1. MgZnO2 (R3m), -4.5% uniaxial strain along [11-20]: PET-OMat-S+D3(BJ) (machine-learned potential) strain energy Es 10.24 meV/atom, tension-positive uniaxial stress -6.230 GPa
2. Hf3SSe2Te3 (P3m1), -3% biaxial strain in the (0001) plane: HSE06+D3(BJ) (remark: doubtful) strain energy Es 18.31 meV/atom
3. aluminum nitride (No. 136), (110) plane strained biaxially by +2%, remaining dimensions unchanged: DFT (LDA) strain energy Es 12.95 meV/atom, mean in-plane stress (negative in compression) 9.358 GPa
4. Ba3Sc2Cu2O5S2 (I4/mmm), -2.25% uniaxial strain along [001]: DFT-PBEsol strain energy Es 1.942 meV/atom, tension-positive uniaxial stress -1.711 GPa
5. MgZn4S3Te2 (Imm2), -1% uniaxial strain along [100]: PET-OMat-S (machine-learned potential) strain energy Es 0.555 meV/atom, tension-positive uniaxial stress -0.724 GPa
6. Ge3Si2C (P3m1), -0.5% biaxial strain in the (10-10) plane: HISS strain energy Es 0.691 meV/atom, mean in-plane stress (negative in compression) -1.272 GPa
7. h-boron nitride, -0.5% uniaxial strain parallel to [112̄0]: GFN1-xTB (tight binding) strain energy Es 0.559 meV/atom, tension-positive uniaxial stress -3.861 GPa
8. Al₃P₂As (No. 44), (001) in-plane biaxial strain of +1.6%: DFT-PBEsol strain energy Es 3.864 meV/atom, mean in-plane stress (negative in compression) 1.813 GPa
9. CsRbTe (No. 129), (001) plane strained biaxially by +3%, remaining dimensions unchanged: DFT-PBEsol strain energy Es 7.629 meV/atom, mean in-plane stress (negative in compression) 0.734 GPa
10. AlGa₃P₄ (No. 156), +5.4% shear deformation between [0001] and [11̄00]: PET-MAD-S 1.6+D3(BJ) (machine-learned potential) strain energy Es 7.639 meV/atom, τ 2.252 GPa
11. NiCu₂In₄ (No. 166), (0001) in-plane biaxial strain of +3%: DFT-r2SCAN (remark: doubtful) strain energy Es 10.09 meV/atom
12. zinc-blende cadmium selenide, (110) in-plane biaxial strain of -3%: bond-order (force field) strain energy Es 14.27 meV/atom, mean in-plane stress (negative in compression) -2.812 GPa
13. In₄GaAsSb₄ (No. 44), (001) in-plane biaxial strain of +1.2%: PET-OMat-S (machine-learned potential) strain energy Es 1.629 meV/atom, mean in-plane stress (negative in compression) 0.639 GPa
14. CdZnSSe (No. 156), (0001) in-plane biaxial strain of -1.6%: DFT (LDA) strain energy Es 4.699 meV/atom, mean in-plane stress (negative in compression) -1.990 GPa
15. Al₂Ga₂SbAs₃ (No. 25), (001) in-plane biaxial strain of -0.75%: GFN1-xTB (tight binding) strain energy Es 0.651 meV/atom, mean in-plane stress (negative in compression) -0.581 GPa
16. gamma-P3N5 (Imm2), -1% uniaxial strain along [100]: SCAN+rVV10 strain energy Es 2.427 meV/atom, tension-positive uniaxial stress -9.336 GPa